DFT results

Formula, Symmetry, Case, Theory, Result
Ba1 Cu2 O2, I4₁/amd, -, HSE, "300 K lattice thermal conductivity (LTC) along a from the Peierls–Boltzmann equation using HSE06 2.79 W m-1 K-1; bb component of the lattice thermal conductivity tensor at 300 K (BTE with HSE06 force constants) 2.79 W m-1 K-1; lattice thermal cond. κ_latt ∥ c (T = 300 K, HSE06, Boltzmann eq.) 1.81 W m-1 K-1; phonon mean free path at 50% cumulative lattice thermal conductivity at 300 K (BTE, HSE06) 9.0 nm; κ_L,avg (300 K, isotopically pure, BTE, HSE06) 2.49 W m-1 K-1; fractional four-phonon scattering rate Γ_4/Γ_tot of heat-carrying phonons at 300 K from the HSE06 Boltzmann transport equation (BTE) 18.6 %"
Hg2ZnSe3, Imm2, -, r2SCAN+rVV10, D_calc 7.32 g/cm^3; decomposition energy ΔE_d (compound minus competing phases) 25 meV atom⁻¹; cohesive energy (E_coh) 2.30 eV atom⁻¹
Ag1 Au1 K2, Amm2, -, r²SCAN, D_calc 4.73 g/cm^3; decomposition energy ΔE_d (compound minus competing phases) 43 meV atom⁻¹; cohesive energy (E_coh) 2.14 eV atom⁻¹; total density of states (TDOS) at E_F 0.11 per eV per atom
Ba1 K3 Nb4 O12, Im3̄m, -, r²SCAN, bulk modulus 193 GPa
CaRhIn, Pnma, (112) surface, r²SCAN, γ_surf 1.0 J m-2
Ba1 O5 Ti2, C2, -, HSE, theoretical min. direct gap 4.21 eV
Cd1 Cl6 Rb4, R3̄c, -, HSE, theoretical band-gap energy 5.4 eV
Mg1 S4 Zn3, I4̄2m, temperature: 300, r2SCAN+rVV10, "r2SCAN-BTE phonon thermal conductivity at 300 K, maximised over all directions 19.75 W m-1 K-1; κ_L (avg., isotopically pure, 300 K, r2SCAN-BTE) 20.56 W m-1 K-1; r2SCAN BTE 4ph share of heat-carrying phonon scattering at T = 300 K 13.5 %; MFP below which phonons contribute 50% of κ_lat at 300 K (r²SCAN, BTE) 283.9 nm; r2SCAN phonon thermal conductivity in the a direction at 300 K from Boltzmann transport theory 19.75 W m-1 K-1; κ_lat,b (300 K, BTE, r2SCAN) 19.75 W m-1 K-1"